DFT results

melt-quenched amorphous InGaZnO4 (quench rate 3 K/ps), O atom (bonded to 1 In, 1 Ga and 1 Zn at 1.91 to 2.13 Å), quenched, defect-free, sample ID 2 by r2SCAN (remark: such values missed their lab check; a learned potential made the glass; the sign means little, as η is near 1) → C_Q (e²qQ/h) of ¹⁷O -2.91 MHz, ηQ 0.92